Computed values

N12 gives substitutional cobalt on the palladium site ($\mathrm{Co_{Pd}}$) (6-fold site) in palladium thallium selenide (Pd$_{2}$TlSe$_{3}$) (space group P$\bar{3}$m1) (1 in 12) a substitution energy E$_{sub}$ of 0.00 eV.